DFT results

1. AlTaY(100) (P4/nmm, tetragonal), 8.1 Å thick film: optB86b-vdW (remark: doubtful: it includes the strain energy of another functional's geometry) γ_surf 1.77 J/m²
2. CaMg2PBi(11-20) (P3m1, trigonal), 8.9 Å thick film: DFT-HSE06 γ_surf 0.62 J/m²
3. La2AsSe(110) (P4/mmm, tetragonal), 15.2 Å thick film: DFT-r2SCAN γ_surf 0.61 J/m²
4. Zr3As2 (Pnma), (100) surface, 10.5 Å film: DFT-PBEsol γ_surf 1.71 J/m²
5. Pb2CdTe3 (Immm), (001) surface, 6.6 Å film: DFT-r2SCAN γ_surf 0.50 J/m²
6. PdIr2Ti3(101) (P4/mmm, tetragonal), 11.1 Å thick film: PET-OMat-S (machine-learned potential) γ_surf 2.11 J/m²
7. MoTa2N3(110) (Pmc21, orthorhombic), 8.2 Å thick film: DFT-PBEsol γ_surf 2.49 J/m²
8. GaAgSc2(110) (P4/mmm, tetragonal), 11.7 Å thick film: DFT-r2SCAN γ_surf 1.28 J/m²
9. W3Ta4(010) (Cm, monoclinic), 8.0 Å thick film: EAM (force field) γ_surf 2.59 J/m²
10. NiPS(010) (Pca21, orthorhombic), 11.0 Å thick film: MACE-MPA-0 (machine-learned potential) γ_surf 0.34 J/m²
11. Ti2ZnSn (I4/mmm), (100) surface, 8.0 Å film: DFT-HSE06 (remark: doubtful: it includes the strain energy of another functional's geometry) γ_surf 1.56 J/m²
12. GaPd2Ba(10-10) (P63/mmc, hexagonal), 11.4 Å thick film: HISS (remark: doubtful: it includes the strain energy of another functional's geometry) γ_surf 1.01 J/m²